Calculations on NbTi2SnS8 [P3m1] with rVV10 yield an incompressibility of 41 GPa.
Calculations on Lu2RuIr [Fm-3m] with hybrid DFT (HSE06) yield an incompressibility of 146 GPa.